Q: What does DFT (r2SCAN) give for the Sr(Hf)–H(i) center in hafnium zirconate (HfZrO4) in Pc (polar orthorhombic phase, Hf and Zr in alternate (001) planes, charge -3)?
A: The Bader effective charge of an individual O atom at a distance of 3.1 Å from the defect center is -1.34 e, the Bader effective charge of an individual O atom at a distance of 3.3 Å from the defect center is -1.32 e, the avg. Bader charge (3 O sites, 3.4 Å from defect center) is -1.34 e, the Bader effective charge of an individual O atom at a distance of 3.6 Å from the defect center is -1.35 e, the Bader effective charge of an individual Hf atom at a distance of 3.7 Å from the defect center is 2.64 e and the Bader effective charge of an individual O atom at a distance of 4.3 Å from the defect center is -1.30 e.